With r2SCAN, we obtain for the 99Ru Mössbauer spectrum of V6Mn5Ru (Immm) a Ru Mössbauer isomer shift with respect to ruthenium metal of 0.21 mm/s, a Ru quadrupole interaction eQV_zz of 0.03 mm/s, a principal EFG component Vzz at the Ru site of 0.35 ×10²¹ V/m² and a quadrupole asymmetry parameter for ruthenium of 0.84.

With r2SCAN, we obtain for Y3Au4Si4 (Immm) an elastic shear modulus of 60.8 GPa, a tensile modulus of 156 GPa, a Poisson's ratio σ of 0.28, a density of 8.96 g/cm3, a bulk modulus B of 117 GPa and an elastic anisotropy (universal index) of 0.17.

Calculations on ScAgZnGa intermetallic (F-43m) with r2SCAN yield a spectral reflectance R(λ) at 450 nm of 43 %, a spectral reflectance R(λ) at 550 nm of 53 %, a spectral reflectance R(λ) at 633 nm of 56 % and a spectral reflectance R(λ) at 650 nm of 57 %.

Calculations on platinum telluride (Pt5Te4) (P21/c) with r2SCAN yield a closest Pt–Te contact distance of 2.58 Å.

Calculations on C6H4F3N (P212121) with r²SCAN+rVV10 yield an electron density-of-states effective mass of 2.1 mₑ, an effective density of states in the conduction band at 300 K of 7.4e+19 per cm³, an E_CB2 − E_CB1 of 0.00 eV, a mh* of 9.7 mₑ, a hole density-of-states effective mass of 11 mₑ and an effective density of states at the valence band edge at 300 K of 8.6e+20 per cm³.

With r2SCAN, we obtain for Ca2Ag3Al4Sn intermetallic (P-4m2) a (ρλ)_max (worst transport axis) of 21.8 ×10⁻¹⁶ Ω m².

Calculations on SrLa2MgRu intermetallic (P4/mmm) with r2SCAN yield a spectral reflectance R(λ) at 450 nm of 46 %, a spectral reflectance R(λ) at 550 nm of 52 %, a spectral reflectance R(λ) at 633 nm of 57 % and a spectral reflectance R(λ) at 650 nm of 58 %.

With r2SCAN, we obtain for HfTi4Rh intermetallic (C2/m) a maximum integrated spin magnetization within an atomic sphere of 0.30 Bohr magnetons.